formula  case  functional  remark  segregation energy from substitutional solution in the CuAl2 bulk (negative when the solute is bound) [eV]
Cl substitutional for Cu at the θ-CuAl2 (211) twin boundary  solute at the Cu site with the most free volume, 1 atom per 0.74 nm²  r2SCAN  not checked against measurements; the solute relaxes over 1 Å off that site  -0.16